{"compound": "a-Al2O3-coated a-InGaZnO4", "system": "O atom (bonded to 2 Al at 1.76 to 1.84 Å and 1 Zn at 2.03 Å; 0.3 Å into the amorphous Al2O3 from the interface) in a stack", "method": "HSE06 ΔSCF", "remark": "atoms' shifts narrowly missed their lab check; one small model of the interface", "ΔBE(O 1s) vs. the amorphous Al2O3 interior mean [eV]": -0.29}
{"compound": "amorphous SiO2 with 4.1 OH per nm²", "system": "Ti atom (in I2Ti; bonded to 2 I, and to 2 O of the surface) of the adsorbed product of the step O-H* + O-TiI3* → (O)2TiI2* + HI (earlier: TiI4 binds at O-H and loses I as HI), coverage 0.69 per nm²", "method": "r²SCAN ΔSCF on r²SCAN+rVV10 geometries", "remark": "its lab check passed, but had no case like this; one small patch, and a learned potential made the glass; the surface is metastable, as it has a lower form; its calibration, in a metal, may not carry over; the product may have lower forms; less sure for a transition metal in a compound", "BE(Ti 2p3/2) relative to E_vac of the surface prior to adsorption (single-line experimental calibration) [eV]": 463.37}